Computed values

Compound	System	Theory	Remark	Thermochemical threshold energy at 0 K [eV]
gas-phase dissociative electron attachment e⁻ + MoCp(NH2) → MoCp + NH2⁻	-	CCSD(T)//ωB97X-D3(BJ)	not checked against measurements	3.66
gas-phase electron-impact dissociative ionization SrS + e⁻ → S⁺ + Sr + 2e⁻	-	ωB97M-V//ωB97X-D3(BJ)	not checked against measurements	13.75
reaction AsOCl$_{2}$(g) + e⁻ → AsOCl(g) + Cl⁻(g)	-	r2SCAN-D4//ωB97X-D3(BJ)	not checked against measurements	-2.05
reaction SiF$_{3}$(OH)(g) + e⁻ → SiF$_{3}$⁺(g) + OH(g) + 2e⁻	-	r2SCAN-D4//ωB97X-D3(BJ)	not checked against measurements	14.94
gas-phase dissociative electron attachment e⁻ + iPrOH → CH3CH(CH2)OH⁻ + H	parent molecule: isopropanol	PBE0-D3(BJ)//ωB97X-D3(BJ)	not checked against measurements	3.69
gas-phase dissociative electron attachment e⁻ + SnHEt2 → SnEt2⁻ + H	-	CCSD(T)//ωB97X-D3(BJ)	not checked against measurements	1.11
gas-phase ion-pair formation e⁻ + InMe(SiH3) → InMe⁺ + SiH3⁻ + e⁻	-	B2GP-PLYP-D3(BJ)//ωB97X-D3(BJ)	not checked against measurements	7.14
gas-phase dissociative electron attachment e⁻ + Rh(allyl)2 → Rh(allyl)⁻ + allyl	-	r2SCAN-D4//ωB97X-D3(BJ)	not checked against measurements	2.27